Calculated properties

We ran ωB97M-V//r²SCAN+rVV10 on the reaction [C7H17NO2Si]H* + Ru(EtCp)2 → [C7H17NO2Si]Ru(EtCp)* + EtCpH (Ru(EtCp)2 = bis(ethylcyclopentadienyl)ruthenium) at a full inhibitor layer of (3-aminopropyl)triethoxysilane (bound by APTES + H* → SiC7H18NO2* + C2H6O; 1.4 per nm²), less one molecule per cell, on amorphous SiO2 with 4.1 OH per nm² (1.45 nm² cell) (remark: not checked against measurements; an unconfirmed saddle; one patch of a glass that a learned potential made; the slab has a lower form) and found that its saddle-point energy relative to the isolated reactants is 2.16 eV and its activation barrier from the adsorbed state is 3.46 eV.

We ran optB88-vdW//r²SCAN+rVV10 on the reaction RuO4 → RuO4* (in which the surface's Si-N bond parts) at a full inhibitor layer of benzotriazole (bound by benzotriazole + NH2* → C6H4N3* + NH3; 3.4 per nm²) on amorphous Si3N4 with 4.3 NH2 and 4.3 NH per nm² (1.16 nm² cell) (remark: not checked against measurements; a structure isn't fully relaxed; from a constrained structure, not a true saddle; its edge-sharing tetrahedra may be unusually reactive; one patch of a glass that a learned potential made; the slab has a lower form) and found that its saddle-point energy relative to the isolated reactants is 2.81 eV, its activation barrier from the adsorbed state is 3.59 eV and its E$_{TS}$(inhibited) − E$_{TS}$(uninhibited), each at its best site is 2.62 eV.

We ran r²SCAN+rVV10 on the reaction Mo(PhEt)2 → Mo(PhEt)* + PhEt* (Mo(PhEt)2 = bis(ethylbenzene)molybdenum) on bare TiN(100) surface (lateral cell area: 1.16 nm²) (remark: this method missed its lab check on barriers; a structure isn't fully relaxed; from a constrained structure, not a true saddle) and found that its saddle-point energy relative to the isolated reactants is -0.02 eV.

We ran rev-vdW-DF2//r²SCAN+rVV10 on the reaction Hf(NEtMe)4 → C12H31HfN4* + H* (by C-H scission; Hf(NEtMe)4 = tetrakis(ethylmethylamido)hafnium) at a full inhibitor layer of butylphosphonic acid (bound by BuPO3H2 → PC4H10O3* + ½ H2; 5.4 per nm²), less one molecule per cell, on clean tungsten (110) surface (lateral cell area: 1.48 nm²) (remark: not checked against measurements; a higher saddle may lie on the way; an unconfirmed saddle; the reference layer relaxed to a lower form) and found that its saddle-point energy relative to the isolated reactants is 2.33 eV, its activation barrier from the adsorbed state is 2.94 eV and its E$_{TS}$(inhibited) − E$_{TS}$(uninhibited), each at its best site is 5.16 eV.